Calculated properties

O₂(ads) → 2 O(ads) on acac-covered Ru(0001) (2.5 ligands nm⁻²), 1.59 nm² cell, acac: acetylacetonate by RPBE//rev-vdW-DF2 (remark: not checked against measurements; an adsorbed state may be short-lived) => reaction energy (each species adsorbed separately) -3.85 eV
the reaction SiFCH3* → CH3* + SiF* on Mo(110) by r2SCAN+rVV10//rev-vdW-DF2 (remark: not checked against measurements) => reaction energy (each species adsorbed separately) -0.87 eV